Calculated properties

| crystal | space group | method | Drude plasma energy ħΩ_p [eV] | √⟨v_F²⟩ [×10⁵ m/s] | ρ<sub>0</sub> × λ [×10⁻¹⁶ Ω m²] | lowest Drude plasma frequency [eV] | highest plasma frequency ω<sub>p</sub> in any direction [eV] | figure of merit ρλ along the optimal transport axis [×10⁻¹⁶ Ω m²] |
|---|---|---|---|---|---|---|---|---|
| Zr<sub>2</sub>Ti<sub>2</sub>C<sub>3</sub> | C2/m | DFT (r2SCAN) | 3.42 | 3.99 | 17.3 | 2.16 | 4.37 | 11.2 |